First-principles data

| compound | system | functional | remark | shortest bond length C-O [Å] | longest bond length C-O [Å] | bond length C-C [Å] | height above the adsorbate-free surface's top heavy atom [Å] |
|---|---|---|---|---|---|---|---|
| α-cristobalite SiO2(101) slab terminated by 2.4 Me3SiO and 2.4 OH groups per nm² of surface | C atom (in a molecule with no bond to the surface; bonded to 2 O and C) of intact adsorbed EtCOOH, areal coverage of 0.61 per square nanometer | r2SCAN+rVV10 | one of several forms of this termination; at best metastable, as a reacted form is lower | 1.22 | 1.33 | 1.50 | -0.8 |